Crystal & Symmetry & System & Functional & Remark & Surface energy γ [J m-2] \\
\hline
(100)-oriented VNbTa3 surface & C2/m & 6.6 Å thick film & r²SCAN & - & 2.77 \\
(001)-oriented AlGaTi surface & I4_1/amd & 18.0 Å thick film & r2SCAN+SOC & - & 1.74 \\
(101)-oriented ordered Ta0.8Nb0.2Mo surface & P4/mmm & 9.4 Å thick film & HSE & doubtful: it includes the strain energy of another functional's geometry & 3.39 \\
PdPtGe & P4/nmm & (100) surface, 7.7 Å film & GGA-PBEsol & - & 1.47 \\
(001)-oriented In6Au2Pd surface & Immm & 13.7 Å thick film & SG4 & doubtful: it includes the strain energy of another functional's geometry & 0.81 \\
GaAlAsSb & Pmm2 & (100) surface, 14.6 Å film & WC & doubtful: it includes the strain energy of another functional's geometry & 0.68 \\
Cs4TeHI & I4mm & (100) surface, 14.1 Å film & r²SCAN & - & 0.19 \\
(11-20)-oriented Al4CdAs4Se surface & R3m & 6.1 Å thick film & MACE-MPA-0 (machine-learned potential) & - & 0.55 \\
(010)-oriented ordered Zr0.5Ti0.5O2 surface & P2/c & 10.2 Å thick film & PBEsol+U & doubtful: it includes the strain energy of another functional's geometry & 0.81 \\
(11-20)-oriented SnFeLa2O6 surface & R-3 & 8.7 Å thick film & r²SCAN & not the ground state & 0.91 \\
La5Ga2 & Ibam & (110) surface, 14.0 Å film & r²SCAN & - & 0.81 \\
(11-20)-oriented GaCuNb4C2 surface & P-6m2 & 4.7 Å thick film & GGA-PBEsol & - & 2.69 \\
Sc3Se2S & Immm & (001) surface, 11.4 Å film & r²SCAN & - & 0.74 \\
(100)-oriented β-ZrSi surface & Cmcm & 5.6 Å thick film & r²SCAN & - & 2.38 \\
Ca2Hf3O8 & C2/m & (100) surface, 15.7 Å film & r2SCAN+rVV10 & doubtful: it includes the strain energy of another functional's geometry & 0.99 \\
(100)-oriented Zn2AuBaSi surface & I4mm & 6.6 Å thick film & DFT-LDA & - & 1.24 \\
Ba7Sr4Ca & P-3m1 & (10-10) surface, 11.7 Å film & HSE & doubtful: it includes the strain energy of another functional's geometry & 0.37 \\
(100)-oriented Co2Ir3Ru2 surface & C2/m & 4.3 Å thick film & r²SCAN & - & 2.49 \\
(11-20)-oriented ordered In0.5Ga0.5F3 surface & R-3 & 10.3 Å thick film & HISS & doubtful: it includes the strain energy of another functional's geometry & 0.78 \\
(11-20)-oriented CoRu4Mo surface & P-6m2 & 5.4 Å thick film & GGA-PBEsol & - & 3.34 \\
(100)-oriented SnCdO3 surface & Pnma & 5.6 Å thick film & r2SCAN+D3(BJ)-ATM & - & 1.40 \\
(11-20)-oriented RuRbF6 surface & R-3m & 11.7 Å thick film & SevenNet-0 (machine-learned potential) & - & 0.09 \\
(11-20)-oriented CoLiRb2Cl6 surface & P-3m1 & 6.8 Å thick film & PET-OMat-S (machine-learned potential) & - & 0.14 \\
(101)-oriented Co4Ir surface & I4/mmm & 7.6 Å thick film & DFT-LDA & doubtful: it includes the strain energy of another functional's geometry & 3.45 \\
(100)-oriented CuNiCo surface & P4/nmm & 3.7 Å thick film & rev-vdW-DF2 & doubtful: it includes the strain energy of another functional's geometry & 2.39 \\
(010)-oriented Y6AsSb5 surface & C2/m & 19.3 Å thick film & r²SCAN & - & 1.10 \\
(001)-oriented AuRh2Mg8 surface & C2/m & 18.5 Å thick film & DFT-LDA & doubtful: it includes the strain energy of another functional's geometry & 1.65 \\
(010)-oriented RbHS surface & P2_1/m & 5.0 Å thick film & PET-MAD-S 1.6+D3(BJ) (machine-learned potential) & - & 0.31 \\
(11-20)-oriented Zr3YC2S2 surface & P3m1 & 5.2 Å thick film & PET-MAD-S 1.6 (machine-learned potential) & - & 2.13 \\
RbAuS2 & P4/mbm & (101) surface, 14.5 Å film & r²SCAN & - & 0.67 \\
(110)-oriented Fe4NbHf5 surface & P4/mmm & 6.6 Å thick film & PET-OMat-S (machine-learned potential) & - & 1.99 \\
(101)-oriented Ta2La2O5Se2 surface & I4/mmm & 12.0 Å thick film & r²SCAN & - & 0.91 \\